DFT results

- HfSiSe (No. 129), +2% isotropic strain within the (100) plane: PET-OMat-S (machine-learned potential) (remark: without LO-TO splitting) highest zone-center phonon frequency 323 cm⁻¹
- Bi3Mg4Rb (No. 123): PET-OMAD-S+D3(BJ) (machine-learned potential) (remark: without LO-TO splitting) highest zone-center phonon frequency 263 cm⁻¹
- Nb2NaKO6 (No. 8): MACE-MPA-0 (machine-learned potential) (remark: doubtful; without LO-TO splitting) highest zone-center phonon frequency 852 cm⁻¹
- Li2RbCsTe2 (No. 99): LDA (remark: without LO-TO splitting) highest zone-center phonon frequency 325 cm⁻¹
- AgKCl3 (No. 167): LDA (remark: without LO-TO splitting) highest zone-center phonon frequency 312 cm⁻¹
- Mg5Zn3 (Cmmm): PET-MAD-S 1.6 (machine-learned potential) (remark: without LO-TO splitting) highest zone-center phonon frequency 326 cm⁻¹
- Nb2TaCN2 (No. 156): PET-OMat-S (machine-learned potential) (remark: without LO-TO splitting) highest zone-center phonon frequency 666 cm⁻¹
- NbCrMo4 (Cmmm): PBEsol (remark: without LO-TO splitting) highest zone-center phonon frequency 279 cm⁻¹
- Ba2Ni2Pd2Sb3 (I-4m2): PET-OMat-S (machine-learned potential) (remark: without LO-TO splitting) highest zone-center phonon frequency 201 cm⁻¹
- Zn12Cr (No. 204): PBEsol (remark: not the ground state; without LO-TO splitting) highest zone-center phonon frequency 255 cm⁻¹
- Sr2Ba2SiGeS8 (No. 6): PET-OMAD-S+D3(BJ) (machine-learned potential) (remark: without LO-TO splitting) highest zone-center phonon frequency 535 cm⁻¹
- PdCoMnV (No. 47): PBEsol (remark: doubtful; without LO-TO splitting) highest zone-center phonon frequency 278 cm⁻¹